Simulation summary

DFT-HSE06 gives tetragonal CaF₈Li₂Nb (I4̄, tetragonal) a theoretical band gap E_g of 3.2 eV.

r²SCAN shifted to the HSE06 gap predicts that cubic ClF₃Sn₂ (P2₁3, cubic) has a refractive index n (λ → ∞) of 1.94, an optical permittivity ε_opt of 3.77, a refractive index at 589 nm of 2.01, an Abbe number of 19, an optical absorption edge at 1 μm⁻¹ (direct transitions only) of 4.57 eV and a theoretical absorption onset relative to the band gap of 0.01 eV.

r²SCAN+rVV10 gives trigonal GaInSSe (P3̄m1, trigonal) a m* of holes parallel to the (001) plane of 2.0 m₀ and a c-axis hole effective mass of 0.16 m₀.

r²SCAN+rVV10 predicts that anti-Ruddlesden-Popper Ca4Sb2O (I4/mmm) has a bulk modulus B of 55 GPa.

r²SCAN+SOC gives Sr3As2 (P-3m1) a valence-band spin splitting of 0.00 meV, a valence-band spin-splitting strength α_v of 0.00 eV Å, a conduction band spin-splitting energy of 0.00 meV and a spin-splitting coefficient α_CB of 0.00 eV Å.

DFT-r2SCAN gives monoclinic Mg₂Pd₂Zn₃ (C2/m, monoclinic) (remark: metallic, and in good metals electrons carry most of the heat) a Pugh's ratio B/G of 3.27, a longitudinal elastic wave velocity (v_l) of 4.13 km s⁻¹, a transverse sound velocity of 1.92 km s⁻¹, a Debye-averaged speed of sound of 2.17 km s⁻¹, a θ_Debye of 255 K and a κ_min of 0.69 W m⁻¹ K⁻¹.

DFT-HSE06 predicts that InCr5Se8 (C2/m) has a theoretical minimum direct band gap of 1.03 eV.

DFT-r2SCAN gives monoclinic Ag₃P₂S₈Yb (C2/c, monoclinic) a d_NN(P–S) of 2.03 angstrom, a d_NN(Ag–S) of 2.54 angstrom and a d_NN(Yb–S) of 2.78 angstrom.